DFT results

Calculations on a nanosheet of HfZrSn2S8 in Pm (1-layer-thick film) with LDA (remark: doubtful: it includes the strain energy of another functional's geometry) yield a formation enthalpy of -1.0 eV/atom.
With GGA-PBEsol, we obtain for Cu2TiCr3S8 in R-3m a calculated density of 4.235 g/cm3, a mean nearest-neighbour (NN) spacing of 2.262 Å, a unit cell dimension a of 6.981 Å, a lattice parameter c of 16.37 Å, an average distance d_avg from Ti to the 6 nearest atoms of 2.406 Å and an average distance d_avg from Cr to the 6 nearest atoms of 2.361 Å.